DFT results

Task: estimate the ωB97X-D3(BJ) result for gaseous VO(OEt)3 (name: triethoxooxovanadium).
Answer: ZPE correction 5.907 eV

Task: estimate the ωB97X-D3(BJ) result for gaseous AsCl2(NiPr2)⁺ (doublet, cation of: dichloro(diisopropylamino)arsine) (remark: the ion is at best metastable).
Answer: ZPE correction 5.418 eV

Task: estimate the ωB97X-D3(BJ) result for gaseous NbF5(SMe2) (name: (dimethyl sulfide)pentafluoroniobium).
Answer: ZPE correction 2.456 eV

Q: What does ωB97X-D3(BJ) give for gaseous GaCl2(iPr-amd)⁻ (doublet, anion of: dichloro(N,N'-diisopropylacetamidinato)gallium)?
A: The ZPE correction is 6.718 eV.

Task: estimate the ωB97X-D3(BJ) result for gaseous La(NMe2)2(OH)⁻ (doublet, anion of: bis(dimethylamido)(hydroxo)lanthanum).
Answer: ZPE correction 4.671 eV

Q: What does ωB97X-D3(BJ) give for gaseous Cr(CO)5(CNMe) (name: pentacarbonyl(methyl isocyanide)chromium)?
A: The ZPE correction is 2.489 eV.

Q: What does ωB97X-D3(BJ) give for gaseous ScCl2(OtBu) (name: (tert-butoxo)dichloroscandium)?
A: The ZPE correction is 3.505 eV.

Task: estimate the ωB97X-D3(BJ) result for gaseous Co(CO)2(NO)(NMe3) (name: dicarbonyl(nitrosyl)(trimethylamine)cobalt).
Answer: ZPE correction 4.006 eV

Q: What does ωB97X-D3(BJ) give for gaseous ScH(NMe2)2⁻ (doublet, anion of: bis(dimethylamido)hydridoscandium)?
A: The ZPE correction is 4.508 eV.

Task: estimate the ωB97X-D3(BJ) result for gaseous NbPhCl4⁻ (doublet, anion of: tetrachloro(phenyl)niobium).
Answer: ZPE correction 2.593 eV

Q: What does ωB97X-D3(BJ) give for gaseous LaH(OEt)2⁺ (doublet, rearranged, cation of: diethoxohydridolanthanum)?
A: The ZPE correction is 4.143 eV.

Q: What does ωB97X-D3(BJ) give for gaseous TeH(hmds)⁻ (doublet, anion of: (bis(trimethylsilyl)amido)hydridotellurium)?
A: The ZPE correction is 6.362 eV.

Q: What does ωB97X-D3(BJ) give for gaseous Ti(OMe)4(OMe2)⁻ (doublet, anion of: (dimethyl ether)tetramethoxotitanium)?
A: The ZPE correction is 6.706 eV.

Task: estimate the ωB97X-D3(BJ) result for gaseous CrCp(CO)(NO) (name: carbonyl(cyclopentadienyl)(nitrosyl)chromium).
Answer: ZPE correction 2.735 eV

Task: estimate the ωB97X-D3(BJ) result for gaseous VEt3(OH)⁺ (singlet, cation of: triethyl(hydroxo)vanadium).
Answer: ZPE correction 5.647 eV

Q: What does ωB97X-D3(BJ) give for gaseous InH3(AsH3)⁻ (doublet, rearranged, anion of: (arsine)trihydridoindium)?
A: The ZPE correction is 0.999 eV and the largest harmonic wavenumber is 2240 cm^-1.